Compound; Symmetry; Method; Mass per unit volume [g/cm³]; E_coh per atom [eV atom⁻¹]; Density of states at the Fermi level [per eV per atom]
intermetallic Ba2Mg; I4/mcm; r²SCAN; 3.12; 1.91; 1.063